Computed values

LiFeO2 (Cmc21), (113) surface by r²SCAN (remark: perhaps lowered by a distortion) => surface energy γ 1.21 J m⁻²